Relaxed structures from a DFT study of interstitial O near the interface of orthorhombic HfO2(100) on amorphous SiO2

They can include metastable forms and reference structures, such as a clean host or a free molecule. Learned potentials proposed many of the starting structures, and made any amorphous part.

A periodic cell (Hf50O175Si37), relaxed in r2SCAN:
262
Lattice="11.2608 0 0 0.0512 11.2991 0 0 0 25.829" pbc="T T T"
O 9.633 7.985 0.005
O 11.148 10.234 0.029
O 6.693 1.085 0.137
O 2.862 6.021 0.164
O 4.924 7.646 0.214
O 9.259 1.912 0.298
O 0.329 6.771 0.325
O 7.226 8.849 0.268
O 4.842 4.143 0.422
O 2.435 10.921 0.386
Hf 2.395 1.847 0.944
Hf 9.064 4.122 0.949
Hf 1.079 4.962 0.951
Hf 3.535 9.297 1.079
Hf 11.242 8.586 1.183
Hf 6.795 10.696 1.249
Hf 4.608 5.879 1.285
Hf 10.416 0.62 1.433
Hf 5.867 2.795 1.353
Hf 8.188 7.387 1.401
O 8.746 10.707 1.745
O 4.215 1.595 1.782
O 10.857 3.687 1.837
O 6.547 6.184 1.867
O 1.844 8.422 1.885
O 7.665 3.322 2.416
O 2.011 3.398 2.431
O 5.311 10.054 2.394
O 0.943 1.094 2.45
O 8.854 5.59 2.568
O 4.146 7.881 2.638
O 9.886 7.906 2.55
O 6.458 1.016 2.717
O 3.212 5.569 2.661
O 10.991 10.196 2.667
O 0.716 6.105 2.943
O 5.286 3.987 3.036
O 7.474 8.624 2.998
O 3.012 10.671 3.024
O 9.76 1.618 3.116
Hf 4.589 0.514 3.599
Hf 0.258 2.843 3.607
Hf 7.027 5.099 3.637
Hf 2.411 7.3 3.607
Hf 9.234 9.664 3.706
Hf 7.912 1.812 4.011
Hf 3.413 4.059 4.012
Hf 10.261 6.282 4.008
Hf 5.626 8.56 3.957
Hf 1.256 10.839 3.975
O 3.471 1.958 4.456
O 10.289 4.219 4.511
O 5.788 6.495 4.471
O 1.233 8.746 4.492
O 8.053 11.052 4.524
O 0.498 1.289 5.021
O 7.26 3.56 5.049
O 9.518 8.079 5.044
O 5.036 10.319 5.017
O 2.725 5.807 5.111
O 1.66 3.537 5.21
O 8.423 5.81 5.193
O 3.911 8.053 5.233
O 10.661 10.341 5.241
O 6.136 1.298 5.298
O 4.64 4.245 5.721
O 0.155 6.507 5.724
O 6.901 8.788 5.689
O 2.442 11.041 5.723
O 9.11 2.018 5.751
Hf 0.065 8.602 6.248
Hf 2.285 1.796 6.267
Hf 9.06 4.075 6.275
Hf 4.543 6.326 6.261
Hf 6.815 10.858 6.268
Hf 10.316 0.633 6.597
Hf 5.829 2.871 6.647
Hf 1.345 5.111 6.647
Hf 8.075 7.401 6.58
Hf 3.634 9.64 6.603
O 6.389 6.195 7.097
O 1.905 8.519 7.118
O 4.103 1.729 7.181
O 10.886 3.942 7.154
O 8.627 10.782 7.166
O 0.833 1.122 7.594
O 9.853 7.938 7.627
O 7.604 3.426 7.7
O 3.14 5.627 7.676
O 5.392 10.2 7.651
O 8.743 5.666 7.81
O 4.259 7.934 7.828
O 10.991 10.168 7.788
O 6.501 1.145 7.932
O 1.967 3.368 7.912
O 0.757 6.239 8.33
O 7.49 8.517 8.337
O 9.731 1.724 8.389
O 5.231 3.924 8.42
O 3.075 10.761 8.377
Hf 4.726 0.645 8.933
Hf 0.16 2.869 8.932
Hf 6.914 5.2 8.887
Hf 2.493 7.395 8.851
Hf 9.186 9.699 8.859
Hf 1.214 10.772 9.121
Hf 10.161 6.414 9.161
Hf 7.897 1.928 9.324
Hf 3.401 4.02 9.324
Hf 5.671 8.663 9.283
O 1.2 8.715 9.631
O 5.65 6.561 9.662
O 10.281 4.359 9.789
O 3.497 1.935 9.969
O 8.244 11.224 9.989
O 0.565 1.194 10.116
O 2.701 5.809 10.231
O 9.539 8.142 10.225
O 10.669 10.315 10.306
O 5.152 10.453 10.265
O 7.271 3.703 10.385
O 8.365 5.96 10.367
O 3.857 8.172 10.506
O 6.159 1.468 10.57
O 1.575 3.513 10.594
O 9.199 2.234 11.026
O 4.608 4.281 11.028
O 11.254 6.541 10.995
O 6.904 8.864 10.96
O 2.234 10.8 11.083
Hf 9.011 4.265 11.446
Hf 4.428 6.378 11.414
Hf 0.122 8.632 11.414
Hf 2.15 1.538 11.486
Hf 10.005 0.431 11.602
Hf 6.689 10.924 11.638
Hf 1.216 5.248 11.825
Hf 8.198 7.527 11.84
Hf 5.876 3.052 12.076
O 6.343 6.282 12.134
O 1.817 8.206 12.277
Hf 3.333 9.473 12.276
O 8.522 10.333 12.44
O 10.804 3.977 12.488
O 0.282 1.475 12.6
O 8.345 0.461 12.81
O 2.992 5.782 12.801
O 9.903 8.117 12.87
O 10.991 10.299 12.899
O 3.387 0.932 12.951
O 8.749 5.764 12.951
O 5.965 1.269 13.06
O 4.601 7.687 13.145
O 5.174 10.326 13.064
O 1.886 3.27 13.23
O 7.475 3.736 13.191
Si 0.273 2.87 13.395
O 4.513 3.407 13.551
Si 6.069 7.132 13.559
O 7.273 8.158 13.567
O 0.784 5.833 13.75
Si 4.724 0.476 13.755
Si 10.319 9.259 13.976
Si 7.806 5.088 14.114
O 2.734 9.834 14.158
Si 2.265 6.104 14.293
Si 3.144 3.495 14.358
O 6.445 5.899 14.592
O 0.324 8.713 14.81
O 10.998 2.691 14.858
O 9.191 9.606 15.09
O 2.871 4.868 15.153
O 2.544 7.412 15.169
Si 1.897 8.902 15.159
O 4.726 0.652 15.382
O 2.824 2.329 15.442
O 8.707 4.95 15.443
O 0.392 0.293 15.949
Si 11.031 1.759 16.178
Si 4.066 1.814 16.338
O 9.489 7.345 16.393
O 5.013 3.143 16.491
O 9.48 1.551 16.584
Si 9.197 8.937 16.582
Si 9.395 5.76 16.68
O 1.827 9.509 16.68
O 10.793 5.016 17.031
Si 0.589 10.452 17.12
O 7.46 3.086 17.249
O 0.554 2.621 17.3
O 7.771 9.145 17.382
O 10.437 9.655 17.366
Si 6 3.587 17.695
Si 8.648 2.176 17.816
O 3.648 1.39 17.852
Si 11.048 3.807 18.095
O 6.058 5.162 18.099
O 8.599 5.566 18.057
O 0.925 11.279 18.475
O 7.987 0.973 18.655
O 9.684 3.103 18.664
Si 7.059 8.908 18.85
O 5.534 2.761 19.003
Si 7.305 5.804 18.955
O 5.446 9.062 19.145
Si 4.233 1.856 19.312
O 0.67 4.314 19.322
O 7.283 7.374 19.253
O 1.267 6.896 19.667
Si 8.409 0.092 19.937
O 7.787 9.93 19.871
Si 0.328 10.937 19.937
O 10.042 11.285 19.992
O 4.709 0.552 20.114
O 0.518 9.357 20.08
O 3.275 2.666 20.361
O 7.45 5.059 20.375
Si 1.155 5.43 20.35
O 3.068 8.739 20.384
Si 1.538 8.229 20.555
Si 4.678 8.79 20.572
O 2.624 5.106 20.91
O 0.984 0.471 21.109
O 7.964 0.88 21.25
O 5.072 4.357 21.169
O 5.174 7.433 21.312
Si 3.561 3.908 21.403
O 0.17 5.513 21.64
Si 4.683 0.187 21.696
Si 6.574 4.622 21.657
O 5.07 9.918 21.676
O 1.083 7.922 22.086
O 7.223 3.27 22.233
O 3.255 0.437 22.346
Si 7.228 1.676 22.407
Si 1.685 0.676 22.533
O 5.731 1.086 22.535
O 6.487 5.773 22.799
Si 0.447 6.606 22.81
Si 5.449 7.02 22.859
O 3.383 3.676 23.005
O 1.394 2.153 23.131
O 4.069 6.686 23.621
O 1.224 10.897 23.643
O 10.346 6.764 23.659
O 6.158 8.217 23.719
O 8.084 1.415 23.762
O 1.6 6.187 23.847
Si 2.518 2.857 24.11
Si 2.807 6.949 24.637
O 3.313 1.741 24.945
O 2.634 8.479 25.135
Si 10.134 6.436 25.248
Si 5.856 8.681 25.219
Si 1.135 11.075 25.23
Si 7.893 1.93 25.254
O 1.874 3.583 25.473
O 10.627 4.785 25.501
O 7.4 3.43 25.611
O 5.183 10.106 25.604
O 0.578 1.244 25.754
O 8.587 5.892 25.795

A periodic cell (Hf50O175Si37, charge +1, net moment 1 μB), relaxed in HSE06:
262
Lattice="11.2608 0 0 0.0512 11.2991 0 0 0 25.829" pbc="T T T"
O 9.635 7.97 0.006
O 11.157 10.224 0.037
O 6.706 1.074 0.147
O 2.859 6.01 0.164
O 4.927 7.646 0.214
O 9.265 1.902 0.293
O 0.323 6.756 0.326
O 7.228 8.841 0.263
O 4.861 4.142 0.428
O 2.439 10.916 0.385
Hf 2.398 1.832 0.934
Hf 9.069 4.108 0.939
Hf 1.077 4.948 0.934
Hf 3.538 9.285 1.068
Hf 11.244 8.569 1.178
Hf 6.799 10.68 1.248
Hf 5.878 2.785 1.347
Hf 4.611 5.876 1.273
Hf 10.419 0.604 1.425
Hf 8.188 7.376 1.393
O 4.218 1.599 1.786
O 10.857 3.697 1.845
O 8.75 10.701 1.753
O 6.543 6.186 1.879
O 1.844 8.426 1.895
O 7.668 3.319 2.417
O 2.01 3.392 2.426
O 5.311 10.055 2.397
O 0.935 1.09 2.453
O 9.882 7.901 2.547
O 8.848 5.587 2.57
O 4.146 7.88 2.636
O 6.463 1.01 2.718
O 3.225 5.566 2.661
O 10.991 10.185 2.668
O 0.721 6.114 2.946
O 5.294 3.977 3.041
O 7.475 8.632 2.987
O 3.012 10.679 3.028
O 9.765 1.616 3.113
Hf 4.588 0.508 3.585
Hf 0.257 2.833 3.595
Hf 7.025 5.089 3.626
Hf 2.409 7.291 3.592
Hf 9.233 9.655 3.693
Hf 5.628 8.553 3.944
Hf 7.919 1.801 4.004
Hf 3.417 4.049 3.996
Hf 10.26 6.273 3.997
Hf 1.256 10.831 3.967
O 3.477 1.956 4.461
O 10.298 4.217 4.52
O 5.803 6.496 4.48
O 1.249 8.747 4.504
O 8.069 11.051 4.532
O 0.507 1.282 5.029
O 9.528 8.07 5.04
O 5.045 10.313 5.011
O 7.276 3.553 5.052
O 2.736 5.799 5.107
O 1.664 3.533 5.202
O 8.429 5.803 5.193
O 3.925 8.044 5.234
O 10.664 10.336 5.244
O 6.152 1.292 5.299
O 4.653 4.245 5.713
O 0.16 6.507 5.72
O 6.918 8.789 5.68
O 2.446 11.041 5.72
O 9.123 2.014 5.758
Hf 2.285 1.789 6.245
Hf 4.555 6.312 6.244
Hf 0.066 8.593 6.237
Hf 6.822 10.846 6.249
Hf 9.064 4.067 6.26
Hf 10.323 0.622 6.593
Hf 5.842 2.869 6.628
Hf 1.354 5.112 6.624
Hf 8.079 7.391 6.564
Hf 3.634 9.628 6.579
O 6.395 6.199 7.107
O 1.905 8.522 7.127
O 4.112 1.737 7.164
O 10.889 3.947 7.163
O 8.629 10.793 7.182
O 0.833 1.131 7.611
O 9.846 7.938 7.627
O 5.387 10.199 7.633
O 7.612 3.417 7.707
O 3.14 5.634 7.67
O 8.743 5.659 7.807
O 4.258 7.938 7.833
O 10.996 10.166 7.788
O 6.506 1.144 7.931
O 1.975 3.378 7.892
O 0.759 6.238 8.326
O 7.489 8.526 8.331
O 9.739 1.715 8.427
O 5.244 3.937 8.405
O 3.072 10.764 8.354
Hf 2.487 7.394 8.839
Hf 9.177 9.693 8.846
Hf 4.711 0.648 8.876
Hf 0.173 2.89 8.9
Hf 6.923 5.185 8.875
Hf 10.161 6.396 9.148
Hf 1.228 10.763 9.107
Hf 7.893 1.908 9.319
Hf 3.412 4.033 9.29
Hf 5.672 8.65 9.255
O 1.213 8.729 9.648
O 5.681 6.575 9.669
O 10.288 4.344 9.804
O 3.498 1.947 9.911
O 8.237 11.189 10.036
O 0.557 1.205 10.141
O 2.715 5.809 10.22
O 9.536 8.134 10.214
O 5.117 10.44 10.221
O 10.686 10.321 10.296
O 7.29 3.682 10.39
O 8.375 5.94 10.366
O 6.119 1.471 10.547
O 3.859 8.159 10.507
O 1.597 3.518 10.575
O 4.615 4.275 11.016
O 11.252 6.546 10.988
O 6.945 8.931 10.963
O 9.176 2.21 11.077
O 2.262 10.848 11.093
Hf 4.439 6.369 11.402
Hf 0.077 8.612 11.401
Hf 10.245 0.56 11.5
Hf 2.225 1.587 11.467
Hf 9.017 4.264 11.466
Hf 6.583 10.95 11.552
Hf 1.23 5.251 11.813
Hf 8.172 7.507 11.818
Hf 5.889 3.068 12.087
O 6.347 6.283 12.135
O 1.76 8.244 12.285
Hf 3.315 9.449 12.253
O 10.83 3.96 12.481
O 8.374 0.407 12.634
O 0.404 1.506 12.629
O 2.982 5.828 12.779
O 3.455 1.094 12.936
O 9.836 8.167 12.858
O 10.737 10.378 12.868
O 8.762 5.771 12.953
O 5.098 10.382 13.006
O 6.027 1.265 13.06
O 4.609 7.696 13.128
O 8.088 10.529 13.08
O 1.931 3.351 13.235
O 7.491 3.759 13.187
Si 0.341 2.912 13.422
O 7.267 8.161 13.543
O 4.572 3.48 13.569
Si 6.068 7.138 13.558
Si 4.739 0.525 13.747
O 0.787 5.839 13.732
Si 10.242 9.286 13.992
Si 7.817 5.108 14.123
O 2.722 9.893 14.117
Si 2.259 6.143 14.274
Si 3.196 3.56 14.367
O 6.453 5.916 14.589
O 0.318 8.805 14.726
O 11.03 2.69 14.858
O 2.908 4.938 15.142
O 2.516 7.47 15.119
Si 1.883 8.962 15.116
O 9.165 9.561 15.159
O 4.735 0.69 15.366
O 2.858 2.388 15.433
O 8.704 4.969 15.455
O 0.361 0.293 15.962
Si 11.021 1.764 16.185
Si 4.081 1.847 16.338
O 9.531 7.322 16.436
O 5.028 3.168 16.504
O 9.461 1.585 16.553
Si 9.211 8.898 16.648
O 1.818 9.531 16.643
Si 9.396 5.742 16.714
O 10.781 4.98 17.052
Si 0.587 10.456 17.13
O 0.547 2.604 17.312
O 7.457 3.085 17.273
O 7.791 9.098 17.442
O 10.457 9.636 17.388
Si 6.004 3.594 17.723
O 3.651 1.402 17.837
Si 8.642 2.163 17.817
Si 11.039 3.778 18.12
O 6.065 5.162 18.139
O 8.595 5.56 18.085
O 0.929 11.27 18.485
O 8.004 0.936 18.633
O 9.679 3.07 18.677
Si 7.062 8.882 18.902
O 5.529 2.75 19.009
Si 7.313 5.793 19.002
O 5.445 9.02 19.155
Si 4.225 1.851 19.307
O 0.655 4.278 19.346
O 7.305 7.357 19.325
O 1.229 6.862 19.662
Si 8.411 0.086 19.94
O 7.76 9.937 19.907
Si 0.325 10.912 19.942
O 10.039 11.247 19.992
O 4.684 0.54 20.102
O 0.519 9.334 20.063
O 3.271 2.664 20.35
O 7.453 5.028 20.409
Si 1.143 5.404 20.36
O 3.052 8.679 20.355
Si 1.519 8.194 20.539
Si 4.653 8.754 20.568
O 2.62 5.096 20.899
O 0.973 0.437 21.121
O 7.992 0.922 21.23
O 5.066 4.344 21.189
O 5.158 7.414 21.325
Si 3.552 3.899 21.396
Si 4.668 0.168 21.68
Si 6.564 4.606 21.685
O 0.173 5.484 21.657
O 5.014 9.894 21.663
O 1.063 7.904 22.07
O 3.252 0.452 22.343
O 7.194 3.255 22.277
Si 7.229 1.659 22.405
Si 1.679 0.657 22.536
O 5.748 1.032 22.51
O 6.476 5.765 22.816
Si 0.438 6.596 22.808
Si 5.442 7.012 22.866
O 3.35 3.66 22.992
O 1.372 2.125 23.141
O 4.07 6.685 23.639
O 1.237 10.874 23.649
O 10.341 6.75 23.66
O 6.153 8.214 23.717
O 8.078 1.386 23.763
O 1.594 6.201 23.851
Si 2.5 2.839 24.1
Si 2.804 6.945 24.641
O 3.306 1.738 24.943
Si 7.899 1.913 25.248
Si 10.133 6.424 25.245
O 2.634 8.469 25.152
Si 5.859 8.675 25.215
Si 1.14 11.062 25.229
O 1.865 3.566 25.468
O 10.624 4.775 25.5
O 7.409 3.41 25.613
O 5.191 10.096 25.613
O 0.581 1.226 25.758
O 8.591 5.881 25.802

A periodic cell (Hf50O175Si37), relaxed in HSE06:
262
Lattice="11.2608 0 0 0.0512 11.2991 0 0 0 25.829" pbc="T T T"
O 9.647 7.973 0.014
O 11.167 10.221 0.04
O 6.715 1.078 0.15
O 2.876 6.011 0.159
O 4.941 7.642 0.219
O 9.274 1.909 0.293
O 0.343 6.767 0.325
O 7.24 8.846 0.265
O 4.87 4.148 0.425
O 2.448 10.918 0.388
Hf 2.399 1.836 0.947
Hf 9.077 4.117 0.953
Hf 1.091 4.961 0.959
Hf 3.548 9.291 1.084
Hf 11.252 8.573 1.193
Hf 4.619 5.875 1.29
Hf 6.806 10.685 1.259
Hf 10.423 0.61 1.433
Hf 5.88 2.793 1.356
Hf 8.195 7.381 1.403
O 4.221 1.606 1.788
O 10.867 3.702 1.849
O 8.756 10.71 1.753
O 6.554 6.189 1.88
O 1.855 8.43 1.895
O 7.67 3.324 2.421
O 2.013 3.392 2.434
O 5.314 10.056 2.401
O 0.942 1.093 2.451
O 8.855 5.592 2.574
O 4.153 7.878 2.64
O 9.886 7.906 2.555
O 6.463 1.015 2.721
O 3.209 5.566 2.655
O 10.995 10.192 2.671
O 0.721 6.123 2.943
O 5.293 4.001 3.031
O 7.479 8.642 2.986
O 3.018 10.684 3.025
O 9.769 1.624 3.11
Hf 4.593 0.513 3.599
Hf 0.261 2.837 3.608
Hf 7.032 5.097 3.64
Hf 2.417 7.297 3.608
Hf 9.239 9.66 3.708
Hf 7.92 1.808 4.014
Hf 3.42 4.057 4.01
Hf 10.266 6.279 4.012
Hf 5.633 8.559 3.96
Hf 1.262 10.835 3.977
O 3.489 1.965 4.464
O 10.305 4.225 4.519
O 5.805 6.503 4.479
O 1.25 8.751 4.5
O 8.071 11.058 4.532
O 0.513 1.285 5.022
O 7.275 3.558 5.05
O 9.531 8.076 5.046
O 5.049 10.319 5.018
O 2.74 5.804 5.108
O 1.672 3.535 5.21
O 8.436 5.807 5.197
O 3.927 8.053 5.236
O 10.673 10.338 5.243
O 6.156 1.297 5.303
O 9.129 2.024 5.744
O 4.656 4.251 5.715
O 0.172 6.513 5.719
O 6.921 8.795 5.679
O 2.457 11.047 5.718
Hf 0.073 8.599 6.25
Hf 2.293 1.792 6.265
Hf 9.069 4.072 6.276
Hf 4.552 6.322 6.261
Hf 6.825 10.855 6.268
Hf 10.322 0.63 6.599
Hf 5.835 2.87 6.648
Hf 1.353 5.11 6.646
Hf 8.082 7.399 6.582
Hf 3.64 9.639 6.603
O 6.397 6.205 7.103
O 1.913 8.53 7.125
O 4.11 1.741 7.185
O 10.895 3.955 7.161
O 8.635 10.792 7.175
O 0.836 1.127 7.593
O 9.858 7.941 7.628
O 5.395 10.204 7.646
O 7.608 3.43 7.7
O 3.142 5.633 7.673
O 8.746 5.669 7.81
O 4.262 7.939 7.83
O 10.996 10.171 7.788
O 6.503 1.151 7.934
O 1.972 3.374 7.912
O 0.766 6.249 8.323
O 7.498 8.529 8.328
O 9.739 1.735 8.382
O 5.239 3.935 8.413
O 3.082 10.772 8.369
Hf 2.498 7.395 8.85
Hf 4.729 0.645 8.928
Hf 0.167 2.867 8.928
Hf 6.92 5.199 8.885
Hf 9.195 9.695 8.859
Hf 1.223 10.768 9.123
Hf 10.171 6.407 9.162
Hf 7.905 1.926 9.324
Hf 3.409 4.017 9.323
Hf 5.679 8.664 9.28
O 1.212 8.72 9.635
O 5.665 6.569 9.664
O 10.296 4.362 9.794
O 3.512 1.94 9.973
O 8.268 11.231 9.998
O 0.577 1.193 10.112
O 2.716 5.808 10.228
O 9.551 8.137 10.222
O 10.679 10.313 10.306
O 5.174 10.456 10.252
O 7.284 3.702 10.383
O 8.378 5.956 10.367
O 3.871 8.174 10.505
O 6.174 1.469 10.57
O 1.591 3.512 10.592
O 6.924 8.876 10.949
O 9.21 2.237 11.018
O 4.625 4.288 11.021
O 11.269 6.542 10.989
O 2.251 10.805 11.079
Hf 9.019 4.264 11.447
Hf 4.437 6.38 11.409
Hf 0.124 8.628 11.413
Hf 2.155 1.537 11.484
Hf 10.005 0.432 11.598
Hf 6.695 10.928 11.635
Hf 1.226 5.245 11.823
Hf 8.2 7.527 11.834
Hf 5.882 3.052 12.07
O 6.351 6.295 12.131
O 1.819 8.208 12.273
Hf 3.331 9.468 12.283
O 10.813 3.977 12.489
O 8.526 10.362 12.454
O 0.288 1.48 12.59
O 8.346 0.466 12.799
O 2.998 5.785 12.796
O 8.753 5.768 12.948
O 9.902 8.125 12.864
O 10.988 10.3 12.896
O 3.386 0.939 12.955
O 5.964 1.271 13.054
O 4.607 7.688 13.139
O 5.168 10.338 13.053
O 1.888 3.273 13.233
O 7.474 3.751 13.183
Si 0.279 2.869 13.393
O 4.513 3.407 13.538
Si 6.075 7.144 13.552
O 7.274 8.168 13.556
Si 4.723 0.484 13.75
O 0.798 5.828 13.743
Si 10.316 9.262 13.972
Si 7.804 5.101 14.107
O 2.737 9.828 14.162
Si 2.273 6.105 14.286
Si 3.152 3.499 14.353
O 6.447 5.913 14.583
O 10.997 2.676 14.85
O 0.322 8.72 14.804
O 2.885 4.873 15.145
O 9.192 9.597 15.092
O 2.538 7.412 15.167
Si 1.892 8.901 15.158
O 4.731 0.657 15.375
O 2.837 2.339 15.44
O 8.695 4.964 15.442
O 0.382 0.295 15.962
Si 11.023 1.76 16.177
Si 4.075 1.817 16.333
O 9.485 7.344 16.403
O 5.022 3.141 16.489
O 9.472 1.559 16.579
Si 9.196 8.933 16.583
Si 9.384 5.761 16.683
O 1.818 9.509 16.677
O 10.778 5.014 17.033
Si 0.582 10.45 17.123
O 0.542 2.627 17.294
O 7.456 3.076 17.262
O 7.772 9.143 17.386
O 10.435 9.651 17.364
Si 5.999 3.585 17.697
O 3.654 1.391 17.844
Si 8.648 2.171 17.82
Si 11.037 3.807 18.094
O 6.056 5.158 18.098
O 8.591 5.564 18.059
O 0.912 11.274 18.48
O 8.007 0.964 18.662
O 9.68 3.1 18.664
Si 7.058 8.905 18.85
O 5.525 2.764 19.002
Si 7.298 5.803 18.956
O 5.446 9.055 19.146
O 7.279 7.371 19.249
Si 4.229 1.857 19.305
O 0.653 4.31 19.325
O 1.259 6.881 19.665
Si 8.415 0.082 19.946
O 7.779 9.929 19.871
Si 0.328 10.92 19.942
O 10.042 11.253 20.015
O 4.7 0.555 20.11
O 0.53 9.343 20.065
O 3.272 2.665 20.352
O 7.434 5.06 20.377
Si 1.149 5.419 20.352
O 3.069 8.706 20.375
Si 1.537 8.211 20.547
Si 4.674 8.781 20.569
O 2.62 5.093 20.896
O 0.982 0.445 21.121
O 5.064 4.346 21.193
O 7.975 0.879 21.254
O 5.182 7.438 21.32
Si 3.551 3.898 21.401
O 0.179 5.505 21.649
Si 4.677 0.188 21.688
Si 6.568 4.618 21.661
O 5.045 9.917 21.667
O 1.071 7.918 22.074
O 7.22 3.265 22.228
O 3.254 0.451 22.344
Si 7.231 1.672 22.405
Si 1.683 0.662 22.541
O 5.739 1.072 22.522
O 6.49 5.772 22.798
Si 0.452 6.606 22.811
Si 5.458 7.022 22.863
O 3.348 3.662 22.996
O 1.375 2.131 23.143
O 4.084 6.69 23.628
O 10.356 6.755 23.667
O 6.167 8.217 23.722
O 1.24 10.88 23.652
O 8.078 1.416 23.764
O 1.614 6.209 23.843
Si 2.499 2.845 24.112
Si 2.823 6.95 24.642
O 3.305 1.739 24.945
O 2.656 8.474 25.148
Si 5.869 8.676 25.224
Si 1.148 11.064 25.236
Si 7.904 1.924 25.258
Si 10.148 6.43 25.255
O 1.87 3.572 25.479
O 10.637 4.786 25.513
O 7.414 3.42 25.621
O 5.2 10.097 25.617
O 0.586 1.228 25.759
O 8.603 5.887 25.805
